{"formula": "clean W(110)", "case": "1,3-diisopropylimidazol-2-ylidene adsorbed, supercell area of 1.13 nm²", "xc": "r2SCAN+rVV10", "Δμ per cell on adsorption (positive for positive end outward) [e Å]": 1.06, "work function change upon adsorption [eV]": -1.70, "zero-point energy correction to the adsorption energy [eV]": -0.06, "ΔS_ads^harm at 250 °C, 1 bar [J/(mol K)]": -228}
{"formula": "bare TiN(100) surface", "case": "diethylzinc adsorbed, supercell area of 1.16 nm²", "xc": "r2SCAN+rVV10", "Δμ per cell on adsorption (positive for positive end outward) [e Å]": -0.18, "work function change upon adsorption [eV]": 0.26, "zero-point energy correction to the adsorption energy [eV]": 0.01, "ΔS_ads^harm at 250 °C, 1 bar [J/(mol K)]": -176}
{"formula": "dried amorphous SiO2 surface exposing strained Si sites (free OH density 1.4 nm⁻²)", "case": "methylsilane adsorbed, supercell area of 1.45 nm²", "xc": "r2SCAN+rVV10", "remark": "one patch of a glass that a learned potential made; the slab has a lower form", "Δμ per cell on adsorption (positive for positive end outward) [e Å]": 0.12, "zero-point energy correction to the adsorption energy [eV]": 0.03, "ΔS_ads^harm at 250 °C, 1 bar [J/(mol K)]": -130}
{"formula": "amorphous HfO2 with 6.7 OH per nm², carrying the product of Ru(tmm)(CO)3 → Ru(tmm)(CO)2* + CO", "case": "H2 adsorbed, supercell area of 1.19 nm²", "xc": "r2SCAN+rVV10", "remark": "one patch of a glass that a learned potential made", "Δμ per cell on adsorption (positive for positive end outward) [e Å]": 0.01, "zero-point energy correction to the adsorption energy [eV]": 0.06}